Calculated properties

| compound | space group | system | functional | result | observed |
|---|---|---|---|---|---|
| Fe2SiN3 | Cmc21, no. 36 | - | r2SCAN meta-GGA | magnetic moment 0.00 μB per atom | - |
| NiPtAl2 intermetallic | P4/mmm, no. 123 | - | r2SCAN meta-GGA | formation energy -0.82 eV per atom | - |
| SrCrO2 (strontium chromium oxide) | Cmcm, no. 63 | - | r²SCAN+U+rVV10 | density 4.90 g/cm³; energy above competing phases 176 meV/atom | - |
| magnesium titanate | P-31c, no. 163 | spin polarisation off | r²SCAN+U | calculated least direct gap 3.72 eV | MgTiO3 (geikielite, R-3): band gap = 3.7 eV |
| Mn5Co8Ge3 (manganese cobalt germanide) | Cmmm, no. 65 | - | r2SCAN meta-GGA | formation energy -0.24 eV per atom | - |
| titanium orthosilicate | I41/amd, no. 141 | spin polarisation off | GGA-PBE | formation energy -2.76 eV per atom | - |
| CsVBr3 (cesium vanadium bromide) | P63/mmc, no. 194 | element: V | r²SCAN+U+V (U and V by linear response) | band gap by r2SCAN+U+V 5.35 eV | - |
| SrMnSi (strontium manganese silicide) | P4/nmm, no. 129 | - | GGA-PBE | volume 24.2 Å³ per atom | - |
| Bi2LaO4I | P4/mmm, no. 123 | - | HSE06+D3 | formation energy -1.98 eV per atom | - |
| CrCu2ZnGa2 intermetallic | P4/mmm, no. 123 | - | r2SCAN meta-GGA | density 7.93 g/cm³; energy above competing phases 57 meV/atom; cohesive energy 3.14 eV/atom; states at Fermi level 0.24 per eV per atom | - |
| NaLi2AlF6 (sodium lithium aluminum fluoride) | P42/n, no. 86 | - | r²SCAN+rVV10 | volume 9.5 Å³ per atom | - |
| IrPdPt7Pb intermetallic | I4/mmm, no. 139 | - | r2SCAN meta-GGA | density 19.59 g/cm³; energy above competing phases 37 meV/atom; cohesive energy 5.43 eV/atom; states at Fermi level 0.92 per eV per atom | - |